Simulation summary

| crystal | symmetry | theory | result |
|---|---|---|---|
| ThAsPo3 | P4/nmm | r2SCAN+rVV10 | E_f -0.7 eV per atom |
| Zr₅NiAl₂ | I4/mcm, tetragonal | r2SCAN+rVV10 | calculated density 5.98 g cm⁻³; energy relative to competing phases 78 meV per atom; cohesive energy 5.63 eV per atom; Fermi-level density of states 0.88 per eV per atom |
| TlCuHfSe₃ | Cmcm, orthorhombic | DFT-r2SCAN | calculated density 7.91 g cm⁻³; energy relative to competing phases -12 meV per atom; cohesive energy 4.32 eV per atom |
| 211 MAX phase chromium aluminum carbide | - | DFT-r2SCAN | E_f -0.1 eV per atom |
| Zn₄Se₂I₃Br | Pmm2, orthorhombic | the Wannier-Mott model (on r2SCAN's masses and permittivity) | Wannier-Mott exciton radius 15.2 Å; Wannier-Mott exciton binding energy 0.097 eV |
| NaBiO₂ | C2/c, monoclinic | DD-r2SCANH with spin-orbit coupling | theoretical band gap 2.6 eV |
| Cd₄P₅I | I4̄, tetragonal | DFT-r2SCAN | calculated density 4.85 g cm⁻³; energy relative to competing phases 62 meV per atom; cohesive energy 2.47 eV per atom |
| PdAg2Cd | P4/mmm | DFT-PBEsol | ρel-ph (T = 300 K, lowest-resistivity direction) 3.07 micro-ohm cm; ratio of the resistivity along the least conductive direction to that along the most conductive 1.88; Ziman resistivity ρe-ph at T = 77 K 0.69 micro-ohm cm; phonon-limited (1/ρ)(dρ/dT) at T = 300 K 0.35 % per K; Drude scattering time τ at 300 K 34.0 fs; Drude plasma frequency ωp from PBEsol 6.29 eV |
| BaAl2Si2 | I4/mmm | r2SCAN, from the optical spectrum | Drude plasma frequency 2.93 eV |
| BaCu₂Sb₂ | I4/mmm, tetragonal | r2SCAN+rVV10 | width of the energy window where the principal components of Re ε differ in sign 0.13 eV; chroma C* 1; CIE 1976 lightness (L*) 74; a* -1; CIE b* 1; minimum ħω_p over polarizations 1.72 eV |
| K₂ZnSnSe₄ | I4̄, tetragonal | DFT-HSE06 | theoretical direct band gap 2.34 eV |
| TeI2 | C2/m | DFT-HSE06 | theoretical direct band gap 0.87 eV |
| ZrCoGa | P6̄2m, hexagonal | DFT-r2SCAN | E_f -0.5 eV per atom |
| BeGa₂Te₄ | I4̄, tetragonal | DFT-r2SCAN | high-frequency dielectric constant used as input to AMSET 9.0; deformation potential Ξ of the conduction band 0.6 eV; peak dimensionless figure of merit for electron carriers at 300 K with an assumed phonon thermal conductivity κph 0.37; μe (AMSET, 300 K, second-best axis) 186 cm²/(V s); relative contribution of polar optical phonons to electron scattering in the pure crystal at 300 K 99 %; σ (AMSET, ne = 10¹⁹ cm⁻³, T = 300 K) 215 S/cm |
| YSn₂TaO₆ | Fm3̄m, cubic | DFT-r2SCAN | calculated density 6.89 g cm⁻³; energy relative to competing phases 372 meV per atom; cohesive energy 5.89 eV per atom |
| Nd₂Ti₂O₅Se₂ | Cmmm, orthorhombic | DFT-r2SCAN | cell volume per atom 18 A^3/atom |